Calculated properties

| formula | space group | system | theory | calculated band gap [eV] |
|---|---|---|---|---|
| MgLa2VO6 | R-3 | - | HSE06 | 2.79 |
| Mg3Pb2HgS6 | P3m1 | - | HSE06 | 2.13 |
| ZnHg3S2Te2 | No. 25 | (001) in-plane biaxial strain of +1.2% | HSE06 | 0.26 |
| Y2Sc2Si2N | I4/mmm | on the lattice of Y2Sc2Ge2N | HSE06 | 0.00 |